Calculations on AgSbO3 (space group Fd-3m) (ion: Ag, by: vacancy, directions: 1) with a learned potential (on structures that it relaxed and DFT didn't) yield a diffusion barrier of silver vacancies along the easiest route, computed with a machine-learning force field (MLFF) of 0.53 eV.